Calculations on the decomposition of Si3H8* to SiH3SiHSiH3* + H* over silicon-terminated Mo3Si(110) with preadsorbed oxygen (17.0 atoms/nm²) (1.35 nm² cell) with rev-vdW-DF2 (remark: this method missed its lab check on clean surfaces' barriers; the layer has a lower arrangement that the search missed; the saddle has no imaginary mode on a rigid slab; the surface itself rearranges; counts from the reactant's rearranged layer; the top may be too high, as its layer is in a higher form than the reactant's; the search may have missed a lower arrangement of the layer; may include a further rebuilding of the surface; it binds differently on the clean surface) yield a transition-state destabilization relative to the clean surface, both energies referenced to the gas (positive = less stable) of 2.59 eV.
With RPBE//rev-vdW-DF2, we obtain for the reaction Ir(C2H4)2(Cp)* → Ir(C2H4)(Cp)* + C2H4* on Ir(211) precovered with 5.5 H per nm² (1.82 nm² cell) (remark: the clean surface was searched harder than the layer; the clean surface's value is doubtful) a transition-state destabilization relative to the clean surface, both energies referenced to the gas (positive = less stable) of 2.16 eV.